Relaxed structures from a DFT study of chd adsorbed on Al/Ru-terminated RuAl(110)

They can include metastable forms and reference structures, such as a clean host or a free molecule. Learned potentials proposed many of the starting structures, and made any amorphous part.

A slab (Al32C6H8Ru32), relaxed in rev-vdW-DF2 with the first 32 atoms held:
78
Lattice="10.3674 0 0 -3.4558 9.7744 0 0 0 22.5" pbc="T T F"
Ru 0.864 1.222 6
Al 3.456 1.222 6
Ru 6.048 1.222 6
Al 8.639 1.222 6
Al 0 3.665 6
Ru 2.592 3.665 6
Al 5.184 3.665 6
Ru 7.776 3.665 6
Ru -0.864 6.109 6
Al 1.728 6.109 6
Ru 4.32 6.109 6
Al 6.912 6.109 6
Al -1.728 8.553 6
Ru 0.864 8.553 6
Al 3.456 8.553 6
Ru 6.048 8.553 6
Al 0 0 8.116
Ru 2.592 0 8.116
Al 5.184 0 8.116
Ru 7.776 0 8.116
Ru -0.864 2.444 8.116
Al 1.728 2.444 8.116
Ru 4.32 2.444 8.116
Al 6.912 2.444 8.116
Al -1.728 4.887 8.116
Ru 0.864 4.887 8.116
Al 3.456 4.887 8.116
Ru 6.048 4.887 8.116
Ru -2.592 7.331 8.116
Al 0 7.331 8.116
Ru 2.592 7.331 8.116
Al 5.184 7.331 8.116
Ru 0.875 1.216 10.21
Ru 6.048 1.217 10.209
Al 8.648 1.223 10.198
Al 3.468 1.251 10.214
Al -0.006 3.665 10.213
Ru 2.586 3.667 10.21
Ru 7.769 3.674 10.203
Ru -0.869 6.114 10.216
Al 1.722 6.12 10.206
Ru 4.324 6.105 10.212
Al 6.897 6.094 10.23
Al -1.734 8.547 10.206
Al 3.453 8.548 10.214
Ru 6.05 8.548 10.209
Ru 0.851 8.562 10.214
Al 5.176 3.653 10.297
Al 6.912 2.44 12.246
Ru 2.618 0.007 12.276
Al 5.22 0.004 12.34
Ru -0.85 2.413 12.29
Al 1.725 2.455 12.327
Ru 0.863 4.905 12.295
Al 3.468 4.885 12.272
Ru -2.576 7.318 12.294
Ru 2.581 7.333 12.3
Al 5.191 7.311 12.325
Al -3.409 9.75 12.343
Ru 4.374 9.763 12.291
Al 8.644 4.857 12.351
Al -0.004 7.343 12.355
Ru 4.311 2.401 12.501
Ru 6.084 4.864 12.496
H 7.018 1.454 14.386
C 4.258 3.34 14.541
C 5.005 4.61 14.488
C 4.933 2.094 14.663
C 6.417 4.623 14.684
H 4.429 5.508 14.739
H 3.217 3.409 14.869
H 4.326 1.269 15.046
H 6.842 5.571 15.028
C 6.392 2.047 15.1
H 8.13 3.36 15.132
C 7.052 3.418 15.362
H 6.45 1.45 16.027
H 6.985 3.625 16.448

A slab (Al32C6H8Ru32), relaxed in rev-vdW-DF2 with the first 32 atoms held:
78
Lattice="10.3674 0 0 -3.4558 9.7744 0 0 0 22.5" pbc="T T F"
Ru 0.864 1.222 6
Al 3.456 1.222 6
Ru 6.048 1.222 6
Al 8.639 1.222 6
Al 0 3.665 6
Ru 2.592 3.665 6
Al 5.184 3.665 6
Ru 7.776 3.665 6
Ru -0.864 6.109 6
Al 1.728 6.109 6
Ru 4.32 6.109 6
Al 6.912 6.109 6
Al -1.728 8.553 6
Ru 0.864 8.553 6
Al 3.456 8.553 6
Ru 6.048 8.553 6
Al 0 0 8.116
Ru 2.592 0 8.116
Al 5.184 0 8.116
Ru 7.776 0 8.116
Ru -0.864 2.444 8.116
Al 1.728 2.444 8.116
Ru 4.32 2.444 8.116
Al 6.912 2.444 8.116
Al -1.728 4.887 8.116
Ru 0.864 4.887 8.116
Al 3.456 4.887 8.116
Ru 6.048 4.887 8.116
Ru -2.592 7.331 8.116
Al 0 7.331 8.116
Ru 2.592 7.331 8.116
Al 5.184 7.331 8.116
Ru 0.85 1.234 10.209
Al 3.449 1.217 10.238
Ru 6.026 1.23 10.19
Al 8.632 1.201 10.213
Ru 2.606 3.65 10.195
Al 0.011 3.684 10.211
Ru 7.777 3.667 10.231
Ru -0.882 6.124 10.197
Al 1.709 6.098 10.212
Ru 4.314 6.112 10.219
Ru 0.875 8.548 10.204
Ru 6.065 8.537 10.194
Al -1.716 8.574 10.228
Al 3.467 8.571 10.206
Al 5.196 3.683 10.258
Al 6.889 6.074 10.252
Al 6.972 2.38 12.241
Ru 2.588 0.01 12.318
Al 5.171 0.045 12.331
Ru -0.81 2.425 12.292
Al 1.782 2.461 12.337
Al -1.714 4.877 12.291
Ru 0.848 4.892 12.314
Al 3.399 4.935 12.251
Al -0.015 7.339 12.337
Al 5.18 7.317 12.291
Ru 7.767 7.332 12.278
Ru 2.567 7.376 12.279
Ru 4.327 9.74 12.314
Al 6.916 9.755 12.346
Ru 4.375 2.5 12.395
Ru 6.077 4.856 12.77
H 4.325 2.63 14.311
C 5.261 3.319 14.328
C 4.917 4.702 14.609
H 8.429 3.154 14.721
H 3.88 5.033 14.744
C 7.314 5.004 14.682
C 6.012 5.589 14.82
H 8.15 5.707 14.787
H 6.613 1.709 14.902
H 5.859 6.643 15.06
C 6.348 2.728 15.229
C 7.59 3.631 15.271
H 5.918 2.628 16.242
H 7.945 3.757 16.31

A slab (Al32C6H8Ru32), relaxed in rev-vdW-DF2 with the first 32 atoms held:
78
Lattice="10.3674 0 0 -3.4558 9.7744 0 0 0 22.5" pbc="T T F"
Ru 0.864 1.222 6
Al 3.456 1.222 6
Ru 6.048 1.222 6
Al 8.639 1.222 6
Al 0 3.665 6
Ru 2.592 3.665 6
Al 5.184 3.665 6
Ru 7.776 3.665 6
Ru -0.864 6.109 6
Al 1.728 6.109 6
Ru 4.32 6.109 6
Al 6.912 6.109 6
Al -1.728 8.553 6
Ru 0.864 8.553 6
Al 3.456 8.553 6
Ru 6.048 8.553 6
Al 0 0 8.116
Ru 2.592 0 8.116
Al 5.184 0 8.116
Ru 7.776 0 8.116
Ru -0.864 2.444 8.116
Al 1.728 2.444 8.116
Ru 4.32 2.444 8.116
Al 6.912 2.444 8.116
Al -1.728 4.887 8.116
Ru 0.864 4.887 8.116
Al 3.456 4.887 8.116
Ru 6.048 4.887 8.116
Ru -2.592 7.331 8.116
Al 0 7.331 8.116
Ru 2.592 7.331 8.116
Al 5.184 7.331 8.116
Ru 0.854 1.226 10.209
Al 3.457 1.212 10.205
Ru 6.048 1.223 10.2
Al 8.644 1.237 10.237
Ru 2.583 3.666 10.225
Al 5.185 3.673 10.209
Ru 7.781 3.651 10.218
Ru -0.849 6.107 10.222
Ru 4.316 6.123 10.19
Al 6.91 6.108 10.206
Ru 0.881 8.548 10.19
Ru 6.042 8.549 10.197
Al -1.722 8.553 10.214
Al 3.46 8.56 10.218
Al -0.007 3.66 10.287
Al 1.713 6.079 10.259
Al 8.614 4.912 12.231
Ru 2.614 0.009 12.304
Ru 4.338 2.42 12.287
Al 6.89 2.434 12.317
Al 1.726 2.45 12.262
Al 3.466 4.905 12.286
Ru 6.025 4.905 12.301
Al 0.011 7.348 12.284
Ru 2.607 7.35 12.301
Al 5.175 7.338 12.339
Ru 7.749 7.35 12.299
Al -3.439 9.771 12.285
Al 1.747 9.762 12.331
Ru 4.329 9.768 12.302
Ru 9.449 2.47 12.544
Ru 0.879 4.868 12.575
H -0.411 1.551 13.968
C -1.122 3.68 14.425
C -0.453 5 14.428
C 1.713 3.945 14.554
H -1.101 5.862 14.633
C 0.948 5.148 14.68
C -0.363 2.475 14.817
H 8.208 3.713 14.775
H 2.788 4.034 14.755
H 1.696 1.785 14.885
H 1.367 6.092 15.034
C 1.109 2.681 15.159
H 9.471 1.888 15.58
H 1.198 2.779 16.26

A slab (Al32C6H8Ru32), relaxed in rev-vdW-DF2 with the first 32 atoms held:
78
Lattice="10.3674 0 0 -3.4558 9.7744 0 0 0 22.5" pbc="T T F"
Ru 0.864 1.222 6
Al 3.456 1.222 6
Ru 6.048 1.222 6
Al 8.639 1.222 6
Al 0 3.665 6
Ru 2.592 3.665 6
Al 5.184 3.665 6
Ru 7.776 3.665 6
Ru -0.864 6.109 6
Al 1.728 6.109 6
Ru 4.32 6.109 6
Al 6.912 6.109 6
Al -1.728 8.553 6
Ru 0.864 8.553 6
Al 3.456 8.553 6
Ru 6.048 8.553 6
Al 0 0 8.116
Ru 2.592 0 8.116
Al 5.184 0 8.116
Ru 7.776 0 8.116
Ru -0.864 2.444 8.116
Al 1.728 2.444 8.116
Ru 4.32 2.444 8.116
Al 6.912 2.444 8.116
Al -1.728 4.887 8.116
Ru 0.864 4.887 8.116
Al 3.456 4.887 8.116
Ru 6.048 4.887 8.116
Ru -2.592 7.331 8.116
Al 0 7.331 8.116
Ru 2.592 7.331 8.116
Al 5.184 7.331 8.116
Ru 0.853 1.226 10.204
Al 3.444 1.201 10.228
Ru 6.03 1.237 10.194
Al 8.629 1.203 10.206
Ru 2.609 3.65 10.197
Al 0.019 3.677 10.211
Ru 7.781 3.663 10.219
Ru -0.878 6.125 10.195
Al 1.717 6.091 10.211
Ru 4.318 6.108 10.231
Ru 0.877 8.541 10.209
Ru 6.069 8.544 10.191
Al -1.721 8.557 10.238
Al 3.463 8.573 10.213
Al 5.206 3.7 10.252
Al 6.899 6.091 10.258
Al 5.123 7.394 12.241
Al 5.179 0.019 12.346
Ru 7.768 0.034 12.313
Ru -0.839 2.398 12.279
Al 1.743 2.435 12.337
Ru 4.328 2.443 12.278
Al 6.915 2.457 12.291
Al -1.671 4.84 12.252
Ru 0.88 4.882 12.313
Al 3.441 4.898 12.291
Al -0.055 7.313 12.338
Ru 2.537 7.349 12.292
Al 6.923 9.73 12.331
Ru -0.861 9.765 12.318
Ru 7.719 7.274 12.394
Ru 6.018 4.917 12.769
C 6.823 6.457 14.328
H 7.755 7.152 14.312
C 7.176 5.076 14.61
C 4.781 4.758 14.68
H 8.215 4.752 14.746
H 3.653 6.601 14.723
H 3.95 4.049 14.784
C 6.087 4.182 14.819
H 5.459 8.058 14.898
H 6.247 3.128 15.059
C 5.732 7.041 15.228
C 4.496 6.129 15.271
H 6.161 7.146 16.24
H 4.144 6 16.31

A slab (Al32C6H8Ru32), relaxed in rev-vdW-DF2 with the first 32 atoms held:
78
Lattice="10.3674 0 0 -3.4558 9.7744 0 0 0 22.5" pbc="T T F"
Ru 0.864 1.222 6
Al 3.456 1.222 6
Ru 6.048 1.222 6
Al 8.639 1.222 6
Al 0 3.665 6
Ru 2.592 3.665 6
Al 5.184 3.665 6
Ru 7.776 3.665 6
Ru -0.864 6.109 6
Al 1.728 6.109 6
Ru 4.32 6.109 6
Al 6.912 6.109 6
Al -1.728 8.553 6
Ru 0.864 8.553 6
Al 3.456 8.553 6
Ru 6.048 8.553 6
Al 0 0 8.116
Ru 2.592 0 8.116
Al 5.184 0 8.116
Ru 7.776 0 8.116
Ru -0.864 2.444 8.116
Al 1.728 2.444 8.116
Ru 4.32 2.444 8.116
Al 6.912 2.444 8.116
Al -1.728 4.887 8.116
Ru 0.864 4.887 8.116
Al 3.456 4.887 8.116
Ru 6.048 4.887 8.116
Ru -2.592 7.331 8.116
Al 0 7.331 8.116
Ru 2.592 7.331 8.116
Al 5.184 7.331 8.116
Ru 0.873 1.218 10.206
Al 3.453 1.235 10.223
Ru 6.051 1.227 10.207
Al 8.648 1.21 10.214
Al -0.001 3.657 10.226
Ru 2.571 3.682 10.229
Al 5.17 3.67 10.214
Ru 7.765 3.65 10.195
Ru -0.875 6.094 10.2
Ru 4.313 6.116 10.206
Al 6.904 6.105 10.226
Ru 6.071 8.538 10.228
Ru 0.878 8.573 10.171
Al 3.469 8.555 10.223
Al 1.719 6.102 10.252
Al -1.731 8.542 10.252
Al 8.62 4.859 12.234
Al 0.031 7.374 12.164
Ru 2.606 0.033 12.313
Al 5.195 0.015 12.316
Ru 7.787 0.006 12.309
Al 6.913 2.445 12.342
Ru 9.508 2.411 12.295
Al 1.718 2.473 12.326
Ru 4.323 2.456 12.309
Al 3.434 4.899 12.325
Ru 6.016 4.88 12.295
Al 5.215 7.33 12.326
Ru 2.619 7.355 12.313
Al -3.438 9.758 12.325
Ru 0.793 4.938 12.51
Ru -2.521 7.281 12.509
C -0.681 5.059 14.312
C -1.916 5.932 14.312
H 1.584 7.578 14.54
H -0.298 8.906 14.528
C 0.607 5.636 14.567
C -1.804 7.339 14.567
H -0.863 4.045 14.689
H 7.556 5.421 14.688
H 1.325 4.947 15.032
H -2.693 7.784 15.032
C 0.757 7.061 15.088
C -0.511 7.958 15.084
H 1.124 6.991 16.127
H -0.699 8.291 16.12
